(110) face of GaP with no adsorbed species, recoil ejection of Ga from the surface, single recoil event of 7.103 eV, Ga knocked outward at 0° to the surface normal, starting 0.60 Å below the highest atom, 3 Ga-P bonds to the substrate, 1.25 nm² supercell at 0 K / r²SCAN molecular dynamics / force pulling the Ga back (at 109.97 fs) 1.11 eV/Å / force pulling the Ga back (at 134.38 fs) 0.91 eV/Å / force pulling the Ga back (at 159.42 fs) 0.70 eV/Å